DFT results

With r2SCAN meta-GGA, we obtain for Cu2Ag5In3 (space group Pm, no. 6) (at a pressure of 6 GPa) an electronic DOS in a window of about ±0.2 eV centered on the Fermi energy of 0.290 states/eV per atom. Calculations on tau-MnAl (space group P4/mmm) (on the lattice of MnGa) with DFT-LDA yield an electronic DOS in a window of about ±0.2 eV centered on the Fermi energy of 0.582 states/eV per atom, a mean magnitude of the group velocity on the Fermi surface of 4.631 10⁵ m/s, a near-E_F spin polarization of -27.51 % and a largest atomic spin magnetic moment of 2.121 Bohr magnetons. In the lab, unstrained MnAl (τ, P4/mmm) shows an ordered moment of 1.94 μB (for Mn). With LAK, we obtain for ordered Zr0.5Ti0.5WSi2 (space group Pmm2, no. 25) (at a pressure of 4 GPa) an electronic DOS in a window of about ±0.2 eV centered on the Fermi energy of 0.366 states/eV per atom. Calculations on Ti2IrCo2Al (space group Amm2, no. 38) (+1.5% (100) biaxial strain) with vdW-DF-cx yield an electronic DOS in a window of about ±0.2 eV centered on the Fermi energy of 0.764 states/eV per atom, a total energy per atom referenced to zero strain of 3.999 meV per atom and an avg. in-plane stress (+ = tension) of 3.260 GPa.